{"compound": "tetragonal Cl2F2HgRb2", "space_group": "I4/mmm", "method": "r²SCAN", "electron effective mass [m0]": 0.60}
{"compound": "CdSiAsP", "space_group": "I212121", "method": "r2SCAN+rVV10", "electron effective mass [m0]": 0.35}
{"compound": "Mg2CdZnS4", "space_group": "I-42m", "method": "r2SCAN, without spin-orbit coupling, over all directions", "electron effective mass [m0]": 0.25}
{"compound": "monoclinic GeMg2N4Si", "space_group": "Pc", "method": "r²SCAN", "electron effective mass [m0]": 0.32}
{"compound": "tetragonal AsInS4", "space_group": "I-4", "method": "r2SCAN+rVV10, without spin-orbit coupling, over all directions", "electron effective mass [m0]": 0.87}
{"compound": "Lu2Te4O11", "space_group": "C2/c", "method": "HSE06 with spin-orbit coupling where it matters", "electron effective mass [m0]": 2.80}
{"compound": "rhombohedral I6Li2Tc", "space_group": "R-3", "method": "r2SCAN+rVV10", "electron effective mass [m0]": 3.57}
{"compound": "rhombohedral Bi6MoO12", "space_group": "R-3", "method": "HSE06 with spin-orbit coupling where it matters, over all directions", "electron effective mass [m0]": 0.98}
{"compound": "orthorhombic BaO6Te2", "space_group": "Cmcm", "method": "HSE06 with spin-orbit coupling where it matters, over all directions", "electron effective mass [m0]": 1.07}
{"compound": "wurtzite-derived N3PZn2", "method": "r2SCAN, without spin-orbit coupling, over all directions", "electron effective mass [m0]": 0.34}
{"compound": "tetragonal Mg5S4Se", "space_group": "I4/mmm", "method": "r²SCAN", "electron effective mass [m0]": 0.36}
{"compound": "Zn3WN4", "space_group": "Pmn21", "method": "r2SCAN+rVV10", "electron effective mass [m0]": 1.09}
{"compound": "BiInO4", "space_group": "Cmmm", "method": "HSE06 with spin-orbit coupling where it matters, over all directions", "electron effective mass [m0]": 0.16}
{"compound": "orthorhombic GeIn2MgN4", "space_group": "Pmn2_1", "method": "r²SCAN", "electron effective mass [m0]": 0.16}
{"compound": "orthorhombic CdO3Zn2", "space_group": "Cmc2_1", "method": "r2SCAN, without spin-orbit coupling, over all directions", "electron effective mass [m0]": 0.16}
{"compound": "Sr4Ga6O13", "space_group": "Iba2", "method": "HSE06 with spin-orbit coupling where it matters, over all directions", "electron effective mass [m0]": 0.33}
{"compound": "double perovskite Ba2InNbO6", "method": "HSE06 with spin-orbit coupling where it matters, over all directions", "electron effective mass [m0]": 2.39}
{"compound": "thortveitite-type In2Ge2O7", "space_group": "C2/m", "method": "HSE06 with spin-orbit coupling where it matters, over all directions", "electron effective mass [m0]": 0.28}
{"compound": "monoclinic CaLaMgO6Ta", "space_group": "P2_1", "method": "r2SCAN+rVV10, without spin-orbit coupling, over all directions", "electron effective mass [m0]": 2.88}
{"compound": "orthorhombic Bi2GeO5", "space_group": "Cmc2_1", "method": "r2SCAN+rVV10", "electron effective mass [m0]": 0.51}
{"compound": "orthorhombic BaGaNdO4", "space_group": "P2_12_12_1", "method": "HSE06 with spin-orbit coupling where it matters, over all directions", "remark": "without spin-orbit coupling", "electron effective mass [m0]": 0.54}
{"compound": "monoclinic BiS6Sc3", "space_group": "P2_1/m", "method": "r2SCAN+rVV10, without spin-orbit coupling, over all directions", "electron effective mass [m0]": 1.16}
{"compound": "monoclinic Ag2GaInSe2Te2", "space_group": "C2", "method": "r2SCAN, without spin-orbit coupling, over all directions", "electron effective mass [m0]": 0.09}
{"compound": "clinoenstatite-type GeMgO3", "method": "HSE06 with spin-orbit coupling where it matters, over all directions", "electron effective mass [m0]": 0.39}
{"compound": "orthorhombic Ge2O5Ra", "space_group": "Cmce", "method": "HSE06 with spin-orbit coupling where it matters, over all directions", "electron effective mass [m0]": 0.31}
{"compound": "orthorhombic Ca2CdS3", "space_group": "Fdd2", "method": "r2SCAN, without spin-orbit coupling, over all directions", "electron effective mass [m0]": 0.38}
{"compound": "trigonal AlMo2O8Rb", "space_group": "P-3m1", "method": "r2SCAN+rVV10, without spin-orbit coupling, over all directions", "electron effective mass [m0]": 5.82}
{"compound": "thortveitite (O7Sc2Si2)", "method": "r2SCAN+rVV10, without spin-orbit coupling, over all directions", "electron effective mass [m0]": 2.12}
{"compound": "monoclinic As2BaO8Sn", "space_group": "C2/m", "method": "HSE06 with spin-orbit coupling where it matters, over all directions", "electron effective mass [m0]": 0.47}
{"compound": "monoclinic AsCdClO2", "space_group": "P2_1/m", "method": "r2SCAN+rVV10", "electron effective mass [m0]": 0.78}
{"compound": "RaGaAlSe4", "space_group": "P4/nbm", "method": "r2SCAN+rVV10, without spin-orbit coupling, over all directions", "electron effective mass [m0]": 0.35}
{"compound": "orthorhombic BaO5Zr2", "space_group": "Pnma", "method": "HSE06 with spin-orbit coupling where it matters, over all directions", "electron effective mass [m0]": 2.35}